Computed values

ordered Mo0.5W0.5O2 (space group P4/mmm) was studied in SOGGA (remark: doubtful: the cell and its end members may not have kept one structure), where its MoO2–WO2 mixing energy (Fm-3m endmembers as reference) equals -15.76 meV atom⁻¹.